Task: estimate the DFT (PBEsol) result for NaCoZr₂F₁₁ (space group C2/m, No. 12).
Answer: d_min(F–first shell) 1.944 Å and longest F bond length in the first coordination shell 2.505 Å